First-principles data

Calculations on tetragonal Ti₄Ga₅Al (space group P4/m) with r²SCAN yield a volume of 15 Å³ per atom.
With r²SCAN, we obtain for monoclinic iridium disulfide (space group C2/m) a calculated Eg^SOC of 0.00 eV. Measurements on IrS2 (orthorhombic, Pnma) find an optical gap of 0.9 eV (polycrystal, p-type).
With r²SCAN, we obtain for FePt2 (space group Cmcm) a mean Bader basin volume V_Bader of Fe of 9.9 Å^3 and a mean Bader basin volume V_Bader of Pt of 16.7 Å^3.
Calculations on trigonal TlGe₂VBr₈ (space group P3̄) with r²SCAN+U+rVV10 shifted to the HSE06 gap yield a RI (long-wavelength limit) of 2.21, an ε_inf of 4.90, a refractive index at a wavelength of 589 nm of 2.43, a birefringence Δn at long wavelengths of 0.002, a Δn at 589 nm of 0.121 and an E_onset (direct absorption, α = 1/μm) of 2.19 eV.
With r²SCAN, we obtain for Ca4MgZn (space group F-43m) a magnetization M of 0.0 μB/atom.
Calculations on NiRhBO5 (space group P-1) with r²SCAN+U yield a magnetisation μ0M of 0.16 T and a Fermi-level spin polarization of 65 %.
Calculations on monoclinic copper(II) bromide (space group C2/m) with r²SCAN+U+rVV10 yield an electric field gradient Vzz at Cu of -9.87 ×10²¹ V/m², an EFG asymmetry (Cu) of 0.02, a magnitude of e²qQ/h at the Cu site of 52.5 MHz, a highest zero-field quadrupole resonance frequency of the Cu nuclei of 26.3 MHz, an electric field gradient Vzz at Br of -25.6 ×10²¹ V/m² and an EFG asymmetry (Br) of 0.22.
With r²SCAN, we obtain for ζ-niobium pentoxide a r2SCAN band gap without spin-orbit coupling of 3.05 eV. In experiments on Nb2O5 (phase not stated), the band gap is 3.4 eV (approximate).
Calculations on YAu2Zn (space group R-3m) with r²SCAN yield a reflectance at a wavelength of 450 nm of 42 %, a reflectance at a wavelength of 550 nm of 68 %, a reflectance at a wavelength of 633 nm of 75 % and a reflectance at a wavelength of 650 nm of 75 %.
Calculations on Zr2Pt9Cu (space group P4/mmm) with r²SCAN yield an interband part of Im ε(ω) at a photon energy of 0.5 eV of 51, an interband part of Im ε(ω) at a photon energy of 0.75 eV of 32, an interband part of Im ε(ω) at a photon energy of 1 eV of 26, an interband part of Im ε(ω) at a photon energy of 1.25 eV of 22, an interband part of Im ε(ω) at a photon energy of 1.5 eV of 30 and an interband part of Im ε(ω) at a photon energy of 2 eV of 36.
Calculations on monoclinic PbYbF₅ (space group C2/c) with r²SCAN yield a convex hull distance ΔE_hull of 0.0 meV per atom, an atomization energy per atom of 4.79 eV atom⁻¹, a density of 8.22 g/cm³ and an energy of formation including the spin-orbit interaction of -3.433 eV atom⁻¹.
With r²SCAN+U, we obtain for orthorhombic NiSbO₄ (space group Imma) a volume of 12 Å³ per atom.
Calculations on orthorhombic NaNdGa₄S₈ (space group Fddd) with r²SCAN yield an electric field gradient Vzz at Na of 0.27 ×10²¹ V/m², an EFG asymmetry (Na) of 0.78, a magnitude of e²qQ/h at the Na site of 0.682 MHz and a highest zero-field quadrupole resonance frequency of the Na nuclei of 0.374 MHz.
Calculations on rhombohedral CoPdO₃ (space group R3̄) with r²SCAN+U yield an elastic constant C15 of -16.1 GPa.
With r²SCAN, we obtain for LaScMg6 (space group P4/mmm) a wavelength of the reflectance dip of 430 nm and a R at the reflectance dip of 43 %.
With r²SCAN+U, we obtain for triclinic FeTiF₆ (space group P1̄) a volume of 13 Å³ per atom.
Calculations on Ca3ZnGa3Ge2 (space group P-62m) with r²SCAN yield a Ge 4s PDOS per atom integrated over occupied states of 1.5, a band center ε_4s − EF of occupied Ge states of -8.51 eV, a Ge 4p PDOS per atom integrated over occupied states of 3.5 and a band center ε_4p − EF of occupied Ge states of -2.45 eV.
Calculations on tetragonal YCoB₄ (space group I4/mmm) with r²SCAN yield a ratio of absorption cross-section to particle volume for a small sphere suspended in water at wavelengths of 400 to 700 nm of 16 μm²/μm³ and a ratio of absorption cross-section to particle volume for a small sphere suspended in water at wavelengths of 700 to 1350 nm of 4.1 μm²/μm³.
With r²SCAN, we obtain for TiZnSn (space group Cmmm) a worst-axis resistivity scaling figure of merit ρ0 × λ of 20.1 ×10⁻¹⁶ Ω m².
With r²SCAN+U, we obtain for monoclinic ZnNiScO₄ (space group C2/c) an O 2p PDOS per atom integrated over occupied states of 5.1 and an occupied O 2p band center relative to the valence band maximum of -2.93 eV.
Calculations on cubic MgIr₂Sn (space group Fm3̄m) with r²SCAN yield an iridium 5d density of states at the Fermi energy per eV per iridium atom of 0.62, a tin 5s density of states at the Fermi energy per eV per tin atom of 0.018 and a tin 5p density of states at the Fermi energy per eV per tin atom of 0.20.
Calculations on tetragonal ZnMnWO₆ (space group P4₂nm) with r²SCAN+U yield an electron eff. mass (ab plane) of 1.4 m0 and a conduction-band effective mass along c of 2.4 m0.
With r²SCAN+rVV10, we obtain for CsLiYBr5 (space group C2/c) a mean Bader basin volume V_Bader of Cs of 39.4 Å^3, a mean Bader basin volume V_Bader of Li of 4.1 Å^3, a mean Bader basin volume V_Bader of Y of 14.7 Å^3 and a mean Bader basin volume V_Bader of Br of 43.7 Å^3.
Calculations on monoclinic Li₂FeCr(PO₄)₂ (space group P2₁/m) with r²SCAN+U yield a convex hull distance ΔE_hull of 43 meV per atom and a density of 3.50 g/cm³.